Calculated properties

crystal & space group & case & functional & result & experiment \\
\hline
AuAg$_2$In & I4/mmm & - & r²SCAN & length of lattice vector a 4.110 Å; lattice constant c 8.683 Å & - \\
LiNi$_2$Si & Fm-3m & silicon-site gallium, 1 of 8 replaced & r²SCAN & length of lattice vector a 5.503 Å; ⟨d$_{NN}$⟩ (dopant site, 8-fold coordination) 2.447 Å; change in average atomic volume 1.004 % & - \\
Sr$_2$BiF$_2$ & I4/mmm & - & r²SCAN & length of lattice vector a 4.068 Å; lattice constant c 14.39 Å; crystallographic density D$_x$ 5.888 g/cc; average nearest-neighbor distance ⟨d$_{NN}$⟩ 2.701 Å; shortest interatomic distance 2.472 Å & - \\
TaW$_3$Se$_8$ & P-6m2 & tungsten-site molybdenum (site 2 of 2), 1 of 9 replaced & rev-vdW-DF2 & length of lattice vector a 3.340 Å; lattice constant c 26.02 Å; ⟨d$_{NN}$⟩ (dopant site, 6-fold coordination) 2.552 Å; change in average atomic volume -0.046 % & - \\
Cs$_2$RbNbOF$_5$ & I4mm & niobium-site tantalum, 1 of 4 replaced & r²SCAN & length of lattice vector a 6.677 Å; lattice constant c 9.363 Å; mean separation between the doped site and its nearest neighbour (NN) 1.788 Å; change in average atomic volume 0.154 % & - \\
BiSb$_2$GaSe$_6$ & Cm & - & rVV10 & length of lattice vector a 19.61 Å; b-axis lattice constant 4.128 Å; lattice constant c 7.003 Å; crystallographic density D$_x$ 5.848 g/cc; average nearest-neighbor distance ⟨d$_{NN}$⟩ 2.690 Å; conventional unit cell angle β 93.94 deg & - \\
Zr$_2$MoSi$_2$ & P4/mbm & silicon-site carbon, 1 of 12 replaced & r²SCAN & length of lattice vector a 6.670 Å; lattice constant c 3.762 Å; ⟨d$_{NN}$⟩ (dopant site, 9-fold coordination) 2.581 Å; change in average atomic volume -2.229 % & - \\
Rh3Bi2S2 & I213 & Br substituting for S, 1 in 8 & r²SCAN & length of lattice vector a 8.310 Å; ⟨d$_{NN}$⟩ (dopant site, 3-fold coordination) 2.565 Å; change in average atomic volume 1.746 % & - \\
Cu$_2$ZnIn$_2$S$_5$ & P1 & indium-site mercury (site 1 of 2), 1 of 8 replaced & r²SCAN & length of lattice vector a 3.898 Å; b-axis lattice constant 5.492 Å; lattice constant c 10.34 Å; ⟨d$_{NN}$⟩ (dopant site, 4-fold coordination) 2.549 Å; change in average atomic volume 0.127 % & - \\
Ca3BPO3 & P63/mmc & Al substituting for B, 1 in 6 & r²SCAN & length of lattice vector a 5.132 Å; lattice constant c 11.82 Å; ⟨d$_{NN}$⟩ (dopant site, 3-fold coordination) 1.657 Å; change in average atomic volume 2.794 % & - \\
wolframite-type GaTaO$_4$ & P2/c & gallium-site cobalt, 1 of 4 replaced & r²SCAN & length of lattice vector a 4.566 Å; b-axis lattice constant 5.538 Å; lattice constant c 4.958 Å; ⟨d$_{NN}$⟩ (dopant site, 6-fold coordination) 1.931 Å; change in average atomic volume -1.447 % & - \\
LaPdZn & Pnma & zinc-site gallium, 1 of 8 replaced & r²SCAN & length of lattice vector a 7.147 Å; b-axis lattice constant 4.520 Å; lattice constant c 7.987 Å; ⟨d$_{NN}$⟩ (dopant site, 4-fold coordination) 2.688 Å; change in average atomic volume 0.088 % & - \\
Ir$_2$AgZn$_9$ & P4/mmm & zinc-site aluminum (site 1 of 4), 1 of 36 replaced & r²SCAN & length of lattice vector a 3.856 Å; lattice constant c 11.32 Å; ⟨d$_{NN}$⟩ (dopant site, 12-fold coordination) 2.769 Å; change in average atomic volume 0.265 % & - \\
Sr$_2$NF & - & (001)-oriented film, ≈13-Å-thick layer & GGA-PBEsol & length of lattice vector a 7.472 Å; b-axis lattice constant 7.472 Å; average nearest-neighbor distance ⟨d$_{NN}$⟩ 2.535 Å; thickness excluding van der Waals radii 10.64 Å & - \\
Ruddlesden-Popper Sr$_2$TiO$_4$ & - & titanium-site sodium, 1 of 5 replaced & r²SCAN & length of lattice vector a 3.950 Å; lattice constant c 12.57 Å; ⟨d$_{NN}$⟩ (dopant site, 6-fold coordination) 2.150 Å; change in average atomic volume 3.089 % & - \\
La2ScPd4Sb3 & C222 & K substituting for La, 1 in 6 & r²SCAN & length of lattice vector a 6.339 Å; b-axis lattice constant 6.344 Å; lattice constant c 11.33 Å; ⟨d$_{NN}$⟩ (dopant site, 17-fold coordination) 3.586 Å; change in average atomic volume 0.337 % & - \\
TiCrC & P-62m & carbon-site germanium (9-fold site), 1 of 9 replaced & GGA-PBEsol & length of lattice vector a 5.963 Å; lattice constant c 3.004 Å; ⟨d$_{NN}$⟩ (dopant site, 9-fold coordination) 2.464 Å; change in average atomic volume 4.242 % & - \\
SrCaSn & - & (110)-oriented film, ≈11-Å-thick layer & GGA-PBEsol & length of lattice vector a 5.447 Å; b-axis lattice constant 7.704 Å; average nearest-neighbor distance ⟨d$_{NN}$⟩ 3.242 Å; thickness excluding van der Waals radii 8.394 Å & - \\
Mg$_2$Cd$_2$Se$_3$Te & Cm & - & HSE & length of lattice vector a 14.47 Å; b-axis lattice constant 4.368 Å; lattice constant c 7.523 Å & - \\
Ta$_2$W$_2$Mo & R-3m & - & r²SCAN & length of lattice vector a 4.551 Å; lattice constant c 13.81 Å & - \\
alpha-BeO & - & - & r²SCAN & length of lattice vector a 2.690 Å; lattice constant c 4.370 Å & a = 2.698 Å \\
LaAu$_2$ZnAl$_2$ & C2/m & gold-site cadmium, 1 of 8 replaced & r²SCAN & length of lattice vector a 7.646 Å; b-axis lattice constant 4.412 Å; lattice constant c 7.239 Å; ⟨d$_{NN}$⟩ (dopant site, 7-fold coordination) 2.869 Å; change in average atomic volume 1.037 % & - \\
Ag$_2$CuAl$_4$ & R3m & aluminum-site lead (next to 3 Ag, 6 Al and 3 Cu), 1 of 16 replaced & r²SCAN & length of lattice vector a 2.937 Å; lattice constant c 45.24 Å; ⟨d$_{NN}$⟩ (dopant site, 12-fold coordination) 2.910 Å; change in average atomic volume 3.639 % & - \\
SrMg$_7$Al$_5$ & Cm & - & r²SCAN & length of lattice vector a 11.44 Å; b-axis lattice constant 9.904 Å; lattice constant c 5.630 Å & - \\